DFT results

DFT-PBEsol run on orthorhombic MoNb2HfAs4 [Pmm2, No. 25] finished: ΔEf = -0.69 eV/atom
SevenNet-0 (machine-learned potential) run on tetragonal SnHfSr2S6 [P4mm, No. 99] finished: ΔEf = -1.33 eV/atom